Simulation summary

a free-standing (100) film of 6 cation layers cut from cubic (fluorite, Fm-3m) CeO2, with 3 HF taken up on each face per 29 Å² cell by HSE06 on r²SCAN+rVV10 geometries (remark: this method missed its lab check; some molecules are loosely bound and turn easily; sensitive to the arrangement of H; the k-mesh can miss a band edge) -> ionisation energy (from the bulk band edge, mean of both faces) 8.44 eV
wurtzite GaN, complex formed by substitutional Cd on the Ga site and a missing Ga atom (Cd_Ga–v_Ga), total magnetic moment 1 μB for q = +1 and 0 μB for q = 0 by HISS (remark: the same atoms are lower as another defect; such barriers missed their lab check, and real ones can be far lower) -> classical capture barrier from the configuration-coordinate curves (electron capture at charge +1) 1.07 eV, Marcus capture barrier (electron capture at charge +1) 1.10 eV, Marcus capture barrier (hole capture at charge 0) 0.20 eV
N on O's site near the interface of amorphous Al2O3 on amorphous InGaZnO4, 6.6 Å into the amorphous InGaZnO4 from interface 2, at a site bonded to 2 Ga + 1 In + 1 Zn by TASK (remark: one site in one model; includes a wider rearrangement of the stack; not converged with the cell's size; an unsure charge correction; the same calculation in HSE06 missed its lab check) -> transition level above valence band of amorphous InGaZnO4 (+5/-1) 1.06 eV
amorphous indium-gallium oxide (3:1 In:Ga), O atom (bonded to 3 In; to 4 In without the defect; 1.98 Å from the defect) at an O vacancy (charge +2; the missing O was bonded to 3 In; nearest metals In at 2.2 Å, In at 2.3 Å, In at 2.4 Å, Ga at 3.6 Å and Ga at 3.8 Å) by LAK on r²SCAN geometries (remark: such values missed their lab check; a learned potential made the glass; includes a lasting rearrangement of the glass) -> quadrupole coupling C_Q of ¹⁷O 5.97 MHz
zinc-blende SiGe (F-43m), Cu on Si's site, an ordered alloy, net spin 0 μB at charge -1 and 1 μB at charge -2 by r²SCAN (remark: the spin is unsure; such values missed their lab check) -> relaxation energy (charge -1, from the geometry of charge -2) 0.05 eV, Huang Rhys factor (charge -1, from the geometry of charge -2) 3.5, effective phonon energy (charge -1, along the -1/-2 configuration coordinate) 14 meV, relaxation energy (charge -2, from the geometry of charge -1) 0.06 eV, Huang Rhys factor (charge -2, from the geometry of charge -1) 3.9, effective phonon energy (charge -2, along the -1/-2 configuration coordinate) 15 meV
germanium (100) surface (2×1) whose dimers each carry one hydrogen atom and one SH group, with all the groups on the same side of the row, Hf atom (in Cl3Hf; bonded to 3 Cl, and to 2 S of the surface) of the adsorbed product of the step S-H* + HfCl4 → S-HfCl3* + HCl, surface concentration Γ = 0.78 nm⁻² by r²SCAN on r²SCAN+rVV10 geometries (remark: the product may have lower forms; less sure, as electrons probably drifted into a level that the hole pulls down) -> Bader charge of Hf (with the core hole, counting its charge) 2.16 e, adsorbate's gain of Bader electrons with the core hole (which overstates the charge transfer) 0.60
adsorbate-free Ir(111), band of the antisymmetric Si-C stretch of CH3 bonded to Si (mixed with the rock of CH3 bonded to Si; one mode per cell) at the reacting site after the step SiMe3* → SiMe2* + Me* (earlier: SiMe3(NMe2) dissociates at its bond to NMe2), 1.0 nm² per periodic cell by GGA-PBEsol (remark: the product may have lower forms) -> mean length of the stretching bonds 1.888 Å
clean β-Mo2N(001), etch step CH3F(g) → CH3 (on 1 Mo) + F (on 1 Mo) (CH3F breaking its C-F bond), 1.44 nm² slab cell by rev-vdW-DF2//r²SCAN+rVV10 (remark: not checked against measurements; its electronic state is in doubt; r2SCAN+rVV10's magnetism here may be an artefact; the surface is metastable, as it has a lower form) -> adsorption energy before reaction (negative if bound) -0.44 eV, reaction energy (from the separated reactants to the product) -2.17 eV
gas-phase proton-transfer reaction HfH3I + H2 → HfH4 + HI by collision-limit rate theory on PBE0-D3(BJ)//ωB97X-D3(BJ) (remark: the same calculation in ωB97M-V missed its lab check on rates; no saddle was found, and the real rate may be far lower) -> log10 of an upper bound on the rate constant in cm³ molecule⁻¹ s⁻¹ (100 °C, high-pressure limit) -35.9, log10 of an upper bound on the rate constant in cm³ molecule⁻¹ s⁻¹ (200 °C, high-pressure limit) -30.3, log10 of an upper bound on the rate constant in cm³ molecule⁻¹ s⁻¹ (300 °C, high-pressure limit) -26.6, log10 of an upper bound on the rate constant in cm³ molecule⁻¹ s⁻¹ (400 °C, high-pressure limit) -24.0
Co at the coincidence interface of Mo(110) with TiN(001), one solute atom per 0.84 nm², matched at 12:10 surface cells, rotated by 26.2°, TiN strained by -1.9% and -4.1% by r²SCAN (remark: not checked against measurements; an idealized interface, with no sites tried inside the TiN) -> segregation energy from a substitutional site in bulk Mo (negative if bound) (most stable site) -1.24 eV
protolysis reaction NbF5(g) + CH3C(O)OH(g) → Nb(CH3C(O)O)F4(g) + HF(g) by PBE0-D3(BJ)//ωB97X-D3(BJ) (remark: the same calculation in ωB97M-V missed its lab check on activation energies; the saddle lies below the separated products) -> activation enthalpy at 298 K (from separated reactants, singlet path) -5.6 kJ/mol
the aqueous oxidation of the Si-H bond of Si(GeH3)3-H (a cluster model of SiGe) by ClO⁻, 3 further explicit waters, etchant at 1 mol/L, an alternative to the lowest path found, one-step oxidation by PBE0-D3(BJ)/SMD//B3LYP-D4 (remark: this method missed its lab check; only the oxidant's O transfer was searched, and its Cl transfer may be much faster) -> Gibbs energy barrier at 25 °C (largest rise from the reactants or any minimum reached first) 81.4 kJ/mol
the reaction cyclo[C(CH3)(SiCl)CHCHCHCH]* → cyclo[C(CH3)(Si)CHCHCHCH]* + Cl* on Si-terminated HfSi(210) (axes b < c < a) by RPBE//rev-vdW-DF2 -> activation barrier from the adsorbed reactant 0.19 eV
bare Pt(111) substrate, ordered monolayer of the sulfonic acid C8H18O3S (R-SO3H → RSO3* + ½ H2, R = octyl), surface density 5 molecules per nm², 1 in each cell by BEEF-vdW on rev-vdW-DF2 geometries (remark: not checked against measurements) -> work function of the uncoated surface 5.92 eV
bixbyite In2O3 (Ia-3), Se on O's site, net spin 1 μB at charge +1 and 0 μB at charge 0 by HSE (remark: one charge is never the lowest (negative U); the host also self-traps holes; from an extrapolated curve; such barriers missed their lab check, and real ones can be far lower) -> classical capture barrier from the configuration-coordinate curves (hole capture at charge 0) 0.11 eV
aqueous conversion of [Mn(C6H5O7)(OH)(H2O)4]²⁻ (distorted octahedral, sextet, ligand bound by 1 carboxyl O, protonated at alcohol O) to [Mn(C6H5O7)(OH)(H2O)]²⁻ (trigonal bipyramidal, sextet, ligand bound by 1 alcohol OH and 2 carboxyl O, protonated at coordinated alcohol O), balanced by liquid water; ligand, in any protonation state: citrate by r²SCAN-D4/SMD//B3LYP-D4 with no outer waters (remark: not checked against measurements) -> standard Gibbs energy change at 25 °C -30.1 kJ/mol
amorphous indium-zinc oxide (1:3 In:Zn), O atom (bonded to 2 In and 2 Zn; 3.81 Å from the defect) at interstitial H (charge +1; as a hydroxyl; nearest metals Zn at 2.4 Å, Zn at 2.4 Å, Zn at 2.6 Å, In at 2.6 Å and In at 2.9 Å) by r²SCAN (remark: such values missed their lab check; a learned potential made the glass; the sign means little, as η is near 1) -> quadrupole coupling C_Q of ¹⁷O -1.88 MHz, field-gradient asymmetry η 0.97
amorphous gallium-zinc oxide (5:1 Ga:Zn), O atom (bonded to 2 Ga and 2 Zn; to 2 Ga and 1 Zn without the defect; 2.91 Å from the defect) at interstitial H (charge -1; as H on metal; nearest metals Ga at 1.7 Å, Zn at 1.7 Å, Ga at 3.0 Å, Ga at 3.1 Å and Ga at 3.2 Å) by LAK on r²SCAN geometries (remark: such values missed their lab check; a learned potential made the glass; usually not the lowest form at this charge; includes a lasting rearrangement of the glass) -> quadrupole coupling C_Q of ¹⁷O -3.43 MHz
gaseous PMe2(NiPr2), name: (diisopropylamino)dimethylphosphine by binary-encounter-Bethe (BEB) theory on G0W0 levels//ωB97X-D3(BJ) (remark: not checked against measurements) -> total electron-impact ionization cross section at 70 eV 30.9 Å², total electron-impact ionization cross section at 100 eV 29.7 Å², total electron-impact ionization cross section at 200 eV 23.1 Å², total electron-impact ionization cross section at 500 eV 13.4 Å², total electron-impact ionization cross section at 1000 eV 8.04 Å²
amorphous indium-gallium oxide (1:1 In:Ga), nearest metal to an H on metal at interstitial H (charge -1) by HSE06 on r²SCAN geometries (remark: such values missed their lab check; a learned potential made the glass; some sites include a lasting rearrangement of the glass; most sites probably have a lower form) -> size of the quadrupole coupling C_Q of ⁷¹Ga (mean over 20 sites where that is Ga) 19.7 MHz, size of the quadrupole coupling C_Q of ⁷¹Ga (lowest of 20 sites where that is Ga) 9.9 MHz, size of the quadrupole coupling C_Q of ⁷¹Ga (highest of 20 sites where that is Ga) 30.9 MHz, scatter (1σ) of the size of the quadrupole coupling C_Q of ⁷¹Ga (over 20 sites where that is Ga) 6.8 MHz, size of the quadrupole coupling C_Q of ⁷¹Ga (mean over the 7 sites where it's bonded to 3 O and 1 H) 23.1 MHz, size of the quadrupole coupling C_Q of ⁷¹Ga (mean over the 12 sites where it's bonded to 4 O and 1 H) 17.9 MHz
amorphous gallium-zinc oxide (2:1 Ga:Zn), O atom (bonded to 2 Ga and 1 Zn; 3.95 Å from the defect) at interstitial H (charge -1; as a hydroxyl; nearest metals Zn at 2.3 Å, Ga at 2.4 Å, Zn at 2.9 Å, Ga at 2.9 Å and Ga at 3.1 Å) by HSE06 on r²SCAN geometries (remark: such values missed their lab check; a learned potential made the glass; metals trap two of the electrons; includes a lasting rearrangement of the glass) -> quadrupole coupling C_Q of ¹⁷O 5.98 MHz
GaAs(110), with one OH on each top Ga and one H on each top As, reaction O-H* + Ti(NMe2)4 → O-Ti(NMe2)3* + HNMe2 (first ligand exchange), 1.35 nm² cell by transition-state theory on r²SCAN+rVV10 (remark: this method missed its lab check on barriers) -> log10 of the rate constant of crossing the barrier in s⁻¹ (from the adsorbed state, 100 °C) 10.1, log10 of the rate constant of crossing the barrier in s⁻¹ (from the adsorbed state, 200 °C) 10.6, log10 of the rate constant of crossing the barrier in s⁻¹ (from the adsorbed state, 300 °C) 10.9, log10 of the rate constant of crossing the barrier in s⁻¹ (from the adsorbed state, 400 °C) 11.1
amorphous oxide with a metal composition of In:Ga:Zn = 2:3:1, O atom (bonded to 1 In and 2 Ga; to 2 In and 1 Ga without the defect; 3.29 Å from the defect) at an O vacancy holding two H (charge +2; as one H on metal and a hydroxyl; the missing O was bonded to 2 In and 2 Ga; nearest metals Ga at 1.9 Å, Ga at 2.4 Å, In at 2.5 Å, In at 3.0 Å and In at 3.4 Å) by r²SCAN (remark: not checked against measurements; a learned potential made the glass; without the cell's charged background, about 0.2 eV higher per unit of positive charge; with the core hole its sign may differ) -> initial-state O 1s binding-energy shift (relative to its element's mean in the defect-free film) 0.01 eV, initial-state O 1s binding-energy shift (relative to the same atom without the defect) 0.39 eV
the gas-phase dissociative electron attachment e⁻ + NbCl5(NH3) → NbCl5⁻ + NH3 by CCSD(T)//ωB97X-D3(BJ) (remark: not checked against measurements) -> thermochemical threshold energy at 0 K -2.12 eV
decomposition of chemisorbed or physisorbed NH2 to surface-bound NH and H on Al/Ru-terminated RuAl(110) by harmonic transition-state theory on rev-vdW-DF2 (remark: this method missed its lab check on barriers) -> log10 of the forward rate constant in s⁻¹ (200 °C) 7.2, log10 of the forward rate constant in s⁻¹ (300 °C) 8.3, log10 of the forward rate constant in s⁻¹ (400 °C) 9.0, log10 of the backward rate constant in s⁻¹ (300 °C, per site at unit coverages) 2.1
HfZrO4 (Pc), complex formed by substitutional La on the Zr site and substitutional W on the Hf site (La_Zr–W_Hf), polar orthorhombic phase, Hf and Zr in alternate (001) planes, charge 0, spin 1/2, about C1 symmetry, nucleus: O with 1 W at 2.09 Å, 2 Zr at 2.15 to 2.37 Å and 1 Hf at 2.22 Å, 2.09 Å from the atom with the most spin by HSE -> isotropic ¹⁷O hyperfine coupling a 0.05 MHz, axial ¹⁷O hyperfine coupling b (A∥ = a + 2b) -4.84 MHz, quadrupole coupling eQVzz/h of ¹⁷O -2.21 MHz, field-gradient asymmetry η 0.74, net spin on the atom (in its Voronoi cell) 0.039 electrons, net p spin on the atom (in its PAW sphere) 0.012 electrons
gaseous Ir(NO), name: nitrosyliridium by G0W0@ωB97X-D3(BJ)//ωB97X-D3(BJ) (remark: not checked against measurements) -> binding energy of occupied level 1 (counted from the highest, with levels of like energy grouped) 8.1 eV, binding energy of occupied level 2 (counted from the highest, with levels of like energy grouped) 8.4 eV, binding energy of occupied level 3 (counted from the highest, with levels of like energy grouped) 10.4 eV, binding energy of occupied level 4 (counted from the highest, with levels of like energy grouped) 17.0 eV, binding energy of occupied level 5 (counted from the highest, with levels of like energy grouped) 18.2 eV, binding energy of occupied level 6 (counted from the highest, with levels of like energy grouped) 23.3 eV
Cu substituting for Co at the Σ3 (112)[1-10] symmetric tilt boundary in fluorite CoSi2, solute at its minimum-energy site, area per solute 1.04 nm² by r²SCAN -> shortest Cu-Si distance from the solute 2.31 Å, shortest Cu-Co distance from the solute 2.41 Å, Bader charge of the Cu solute -0.65 e, Voronoi volume of the Cu solute 11.7 Å³
monoclinic ZrO2, complex formed by substitutional Si on the Zr site and substitutional Si on the Zr site (Si_Zr–Si_Zr), charge -1, spin 1/2, about C1 symmetry, nucleus: Si with 6 O at 1.78 to 1.87 Å, part of the defect, 3.31 Å from the atom with the most spin by DD-PBE0 on HSE06 geometries (remark: this charge is never the stable one; the isotropic part lacks core polarization) -> isotropic ²⁹Si hyperfine coupling a -94.9 MHz, axial ²⁹Si hyperfine coupling b (A∥ = a + 2b) -1.56 MHz
gaseous AsMe(OSiMe3), name: methyl(trimethylsiloxo)arsenic by ωB97M-V//ωB97X-D3(BJ) (remark: not checked against measurements) -> adiabatic ionization energy 7.06 eV
amorphous Ta2O5 with 4.7 OH per nm², reaction O-H* + O-AlMe(OiPr)* → (O)2Al(OiPr)* + CH4 (later ligand exchange; following O-H* + AlMe2(OiPr) → O-AlMe(OiPr)* + CH4; the grafted Al is bonded to one O and one OH of the surface), 1.27 nm² cell by r²SCAN+rVV10 (remark: one patch of a glass that a learned potential made) -> Bader charge of the reacting H atom at the transition state 0.50 e, Bader charge of the reacting Al atom at the transition state 2.57 e, Bader charge of the reacting C atom at the transition state -0.67 e
thermal ALD of TiSi on Si-terminated TiSi(210) (axes b < c < a) from Ti(CH3)2Cp2, then SiCl4, then H2, doses: 10 Pa for 2 s then 100 Pa for 10 s then 100 Pa for 10 s, with 5 s purges by a mean-field microkinetic model on r²SCAN+rVV10//rev-vdW-DF2 (worse than guessing on published processes) (remark: this model missed its lab check; growth from the precursor alone may be false; the model has no sink for the precursor's carbon, so any that stays limits growth; some by-products' volatility is assumed; no growth of TiSi, with solid SiC favoured; that may be false, as this functional puts deposition too far uphill; not yet steady) -> net Si growth per cycle (200 °C) 0.027 atoms/nm², net Ti growth per cycle (200 °C) 0.00 atoms/nm², net Si growth per cycle (300 °C) 0.099 atoms/nm², net Ti growth per cycle (300 °C) 0.055 atoms/nm²